Simulation summary

1. SnZnGe2O6 [R3]: LAK mean density of states in a window of roughly ±0.4 eV centred on E<sub>F</sub> 0.110 states/eV per atom